Simulation summary

| Formula | Symmetry | Method | Surface energy [J/m²] |
|---|---|---|---|
| (130) CNb₃Si₃W₂ surface | C2/m | r2SCAN+rVV10 | 2.63 |